Computed values

At the ωB97X-D3(BJ) level, gaseous RuO3F2⁻ (doublet, anion of: difluorotrioxoruthenium) shows a shortest center-to-ligand Ru-O distance of 1.672 Å, a maximum Ru–O distance (central atom to ligand) of 1.697 Å, a r(Ru-F) (center to ligand) of 1.956 Å, a θ(F–Ru–F) of 179 °, a F-Ru-O bond angle (min.) of 89 ° and a θ$_{max}$(F–Ru–O) of 90 °. According to r2SCAN-D4//ωB97X-D3(BJ), the gas-phase electron-impact dissociative ionization e + Fe(C$_{4}$H$_{6}$)(CO)$_{2}$ → Fe(C$_{4}$H$_{6}$)(CO)⁺ + CO + 2e (ligand: butadiene) (remark: not checked against measurements; a ground state's spin is unsure) has an E$_{th}$ (thermochemical, 0 K) of 8.48 eV. At the ωB97M-V//ωB97X-D3(BJ) level, the OH⁻ + GaF$_{2}$ fragmentation channel in DEA to gaseous GaF$_{2}$(OH) (remark: not checked against measurements) shows an E$_{th}$ (thermochemical, 0 K) of 2.47 eV. At the r²SCAN level, phosphorus replacing oxygen (PO) in MgO (q = -1) (remark: such values missed their lab check) shows an initial-state O 1s core-level shift (CLS) in binding energy vs. pristine bulk, mean over 9 atoms 3.1 Å from the defect centre of -0.61 eV. According to LDA, Al$_{0.75}$Sc$_{0.25}$N:Y (8.33 cat%), layered hexagonal structure with the layers fixed flat (-2% biaxial strain relative to the wurtzite phase's (0001) plane, one Al$_{32}$Sc$_{12}$Y$_{4}$N$_{48}$ SQS cell) (remark: not checked against measurements) has an energy referenced to the wurtzite film of 374.6 meV per formula unit. At the HSE06 level, a single water molecule incorporated molecularly or as two hydroxyl groups in amorphous indium gallium zinc oxide (In:Ga:Zn = 4:1:1) (mean over sites beside voids, Fermi level at the conduction band minimum, against water vapour) (remark: a learned potential made the glass; not checked against measurements, and a related check on crystals missed; without dispersion) shows a formation energy (charge 0, as two hydroxyls) of -1.16 eV and a formation energy (charge 0, as a whole molecule) of -0.48 eV. According to PBE0-D3(BJ)//ωB97X-D3(BJ), the gas-phase electron-impact dissociative ionization ZrCl(NH$_{2}$)$_{3}$ + e⁻ → Cl⁺ + Zr(NH$_{2}$)$_{3}$ + 2e⁻ (remark: not checked against measurements) has an E$_{th}$ (thermochemical, 0 K) of 18.14 eV. At the transition-state theory on optB88-vdW//r2SCAN+rVV10 level, the reaction [C5H7O2]* + Ti(NMe2)4 → NMe2* + [C5H7O2]Ti(NMe2)3 (Ti(NMe2)4 = tetrakis(dimethylamido)titanium) at a full inhibitor layer of acetylacetone (enol) (bound by Hacac + NH2* → C5H7O2* + NH3; 3.4 per nm²) on amorphous Si3N4 with 4.3 NH2 and 4.3 NH per nm² (1.16 nm² cell, gas at 10 Pa) (remark: not checked against measurements; from a constrained structure, not a true saddle; its edge-sharing tetrahedra may be unusually reactive; one patch of a glass that a learned potential made; the slab has a lower form; with estimated vibrations) shows an Arrhenius E$_{a}$ of the reaction from the adsorbed state at 250 °C of 5.39 eV, a log10 of the forward rate constant from the adsorbed state (s⁻¹) at 250 °C of -41.1 and a log10 of the reactive sticking probability at 250 °C of -51.6.